Computed values

Formula	System	Functional	Remark	IR intensity per cell with the field normal to the surface [km/mol]
a-SiO₂ with 4.1 surface OH sites per nm²	band of the symmetric C-H stretch of CH3 bonded to O (2 modes per cell) at the reacting site after the step O-H* + SiPh(OMe)3 → O-SiPh(OMe)2* + MeOH, simulation cell of 1.5 nm²	rev-vdW-DF2	not checked against measurements; one small patch, and a learned potential made the glass; the product may have lower forms	24
Si(001)-(2×1) surface terminated with hydrogen except at the reaction site	band of the bend of SiH bonded to Cl and two Si (the higher in wavenumber of 2 such; one mode per cell) at the reacting site before the step Cl* + H* → HCl(g) (with both atoms from the first of two neighbouring top atoms that aren't dimerised (SiH-Cl and GeH-H); each site atom also has an outer H), simulation cell of 2.4 nm²	r2SCAN+rVV10	not checked against measurements; this method's intensities are noisy on Si and Ge, and weak ones by twofold or more	18